{"formula": "amorphous SiO2 with 4.1 OH per nm²", "case": "H2O adsorbed on a full inhibitor layer of 2,2,6,6-tetramethyl-3,5-heptanedione (enol) (bound by Hthd + OH* → C11H19O2* + H2O; 1.4 per nm²), 1.45 nm² cell", "xc": "optB88-vdW//r²SCAN+rVV10", "remark": "r2SCAN+rVV10 missed its lab check on layers' densities and losses; one patch of a glass that a learned potential made; the reference surface relaxed to a lower form; the slab has a lower form", "molecular ΔE_ads (negative for binding) [eV]": -0.47}
{"formula": "amorphous InGaZnO4", "case": "Ga atom (bonded to 5 O at 1.81 to 2.05 Å), defect-free, quenched sample 3", "xc": "HSE06 on r²SCAN geometries", "remark": "such values missed their lab check; a learned potential made the glass", "⁷¹Ga QCC (C_Q) [MHz]": 18.3}
{"formula": "formation of 2 SiH3* from Si2H6* on Mo(110) at a precoverage of 2.9 (CH3)3CN nm⁻²", "case": "1.75 nm² cell", "xc": "optB88-vdW//rev-vdW-DF2", "remark": "the same calculation in rev-vdW-DF2 missed its lab check on clean surfaces' barriers; an adsorbed state may be short-lived; the path may rise further; only an estimate, as no saddle converged", "transition-state energy relative to the separately adsorbed products [eV]": 3.51}
{"formula": "SiHCH3 on (010)-oriented ScSi with a mixed Sc/Si terminating layer (crystal axes chosen so that c < a < b)", "xc": "rev-vdW-DF2", "remark": "this method missed its lab check", "energy of formation from CH4(g), SiH4(g) and H2(g) [eV]": -0.38}